DFT results

We ran WC on a sheet of HfZrS4 and found that its VBM depth below vacuum is 6.45 eV.

We ran LAK on a sheet of PbSe (-1% biaxial strain in its plane) and found that its VBM depth below vacuum is 4.35 eV.

We ran r²SCAN on a sheet of Sb2PCl2I and found that its VBM depth below vacuum is 5.16 eV.

When a sheet of HfSSe is calculated with PBE, the VBM depth below vacuum is 5.78 eV.

We ran PBEsol on a sheet of HfZrO3Te (remark: doubtful) and found that its VBM depth below vacuum is 5.19 eV.

When a sheet of TiSSe (on the lattice of SnSSe) is calculated with PBE, the VBM depth below vacuum is 5.97 eV.

We ran r²SCAN on a sheet of YOBr (yttrium oxybromide) and found that its VBM depth below vacuum is 7.55 eV.

We ran HSE06@PBE on a sheet of WTe2 (tungsten ditelluride) and found that its VBM depth below vacuum is 4.81 eV.

We ran PBEsol on a sheet of InGaTe2 (indium gallium telluride) (remark: doubtful) and found that its VBM depth below vacuum is 5.37 eV.

We ran rev-vdW-DF2 on a sheet of GeSb2Te4 (GST124) (remark: doubtful) and found that its VBM depth below vacuum is 4.77 eV.

When a sheet of BN (boron nitride) is calculated with r²SCAN+rVV10, the VBM depth below vacuum is 6.04 eV.

When a sheet of NiClI is calculated with LAK (remark: doubtful), the VBM depth below vacuum is 5.20 eV.

We ran PBE on a sheet of BiSb5Te9 (+2% in-plane uniaxial strain perpendicular to the shortest lattice vector, other dimensions fixed) and found that its VBM depth below vacuum is 5.13 eV.

When a sheet of GaS is calculated with HSE06, the VBM depth below vacuum is 6.82 eV.

We ran r²SCAN+D3(BJ) on a sheet of In6Se5S (-1% uniaxial strain along the shortest lattice vector) and found that its VBM depth below vacuum is 6.33 eV.

We ran PBE on a sheet of MgPbO2 (remark: doubtful) and found that its VBM depth below vacuum is 4.66 eV.